Computed values

PbCdF4 [I41/amd] was studied in r2SCAN, where its ρ_calc equals 7.29 g/cm³, its decomposition energy (negative if stable) equals 19 meV/atom and its cohesive energy equals 3.74 eV per atom. Within r2SCAN+U, Fe1 Mn2 O3 [Immm, No. 71] is found to have a net magnetization of 0.00 μB per atom. Be1 Mn1 [Pm-3m, No. 221] was studied in r2SCAN, where its volume per atom equals 10.1 A^3/atom. Within LDA, Ce1 N1 [Fm-3m, No. 225] is found to have a net magnetization of 0.00 μB per atom.